Computed values

Crystal & Case & Method & Remark & Smallest-magnitude principal value of the ¹¹⁹Sn hyperfine tensor [MHz] & ¹¹⁹Sn HFC tensor principal value (second largest in magnitude) [MHz] & Principal ¹¹⁹Sn hyperfine coupling constant of largest magnitude [MHz] \\
\hline
cassiterite (stannic oxide) & substitutional Tc on the Sn site (Tc_Sn), charge +1, spin 1, about C2h symmetry, nucleus: Sn with 6 O at 2.05 to 2.14 Å, 3.73 Å from the atom with the most spin, mean of 4 alike & HSE06 hybrid DFT & the isotropic part lacks core polarization & -32.2 & -32.3 & -40.6 \\